Computed values

With ωB97X-D3(BJ), we obtain for the gas-phase protolysis MoCl4 + CH3SH → Mo(CH3S)Cl3 + HCl a Mo–S internuclear separation for the new bond in the first-listed product of 2.24 angstrom, a BO_Mayer(Mo–S) of the new bond in product 1 of 1.32, a Hirshfeld stockholder charge on the first product's molybdenum atom of 0.56 e, a H-Cl distance (new bond, second product) of 1.28 angstrom and a Mayer's bond order for the new hydrogen-chlorine bond in the second-listed product of 0.99.